Calculated properties

TASK predicts that orthorhombic zirconium nickel gallium antimonide (Zr2Ni2GaSb) (Fdd2) has a computed maximum bandgap in the neighbourhood of the Fermi energy of 0.782 eV and a computed E_LUMO − E_HOMO of 0.782 eV.
PBEsol+SOC predicts that V_Y^0 in trigonal Y2SSeH2 (P-3m1) (24-atom simulation cell) (remark: doubtful: the moment doesn't fit the electron count, so bands are partly filled on this k-mesh) has a computed maximum bandgap in the neighbourhood of the Fermi energy of 0.982 eV and a computed E_LUMO − E_HOMO of 0.000 eV.